1. orthorhombic NaLuSO (space group Fdd2): DFT (r2SCAN) (remark: doubtful: the cell's symmetry or starting geometry may have kept it from a lower structure) calculated band gap 2.96 eV
2. Sc2PtSn, film with its surfaces parallel to the (110) planes, film thickness ~9 Å, plane indexed on the ordered lattice, Y replacing the outermost Sc atoms: DFT (r2SCAN) calculated band gap 0.00 eV
3. rhombohedral CsAuF6 (space group R-3), (11-20) facet, film thickness 11.9 Å: DFT (r2SCAN) calculated band gap 2.84 eV
4. K2TlCl3 (space group Immm): HISS calculated band gap 5.24 eV
5. monoclinic Pt5Cu7 (space group C2/m), (010) facet, film thickness 12.1 Å: hybrid DFT (HSE06) calculated band gap 0.00 eV
6. NiAs-type BaO (space group P6_3/mmc): hybrid DFT (HSE06) calculated band gap 3.83 eV [experiment: BaO (NaCl structure, Fm-3m): band gap 3.98 eV (2 K, direct, at X)]
7. monoclinic SbAsSe (space group C2/m): HSE06+D3(BJ) calculated band gap 0.00 eV
8. orthorhombic GeTe (space group P2_12_12_1), ultrathin sheet, layer count 1: hybrid DFT (HSE06) calculated band gap 1.62 eV [experiment: bulk GeTe (R3m): optical gap 0.8 eV (crystalline, approximate absorption edge, probably Burstein-shifted above the true gap)]
9. rhombohedral La2Sc (space group R32), (10-10) facet, film thickness 7.1 Å: HSE12s+SOC calculated band gap 0.00 eV
10. monoclinic ZrSnO4 (space group C2/c), (001) facet, film thickness 3.8 Å: r2SCAN+rVV10 calculated band gap 3.32 eV
11. orthorhombic NaPoSeS (space group F222): hybrid DFT (HSE06) calculated band gap 0.00 eV
12. tetragonal Mg2Y (space group I4_1/amd), (001) facet, film thickness 13.8 Å: hybrid DFT (HSE06) calculated band gap 0.00 eV
13. UO2Cl, ultrathin sheet: hybrid DFT (HSE06) calculated band gap 2.44 eV
14. tetragonal La3AuGa2 (space group P4/mmm), (110) facet, film thickness 7.9 Å: DFT (r2SCAN) calculated band gap 0.00 eV
15. orthorhombic IrF4 (space group Fdd2), (100) facet, film thickness 11.7 Å: HISS calculated band gap 1.04 eV
16. tetragonal ZrTi3Mn2 (space group P4/mmm): DFT-LDA calculated band gap 0.00 eV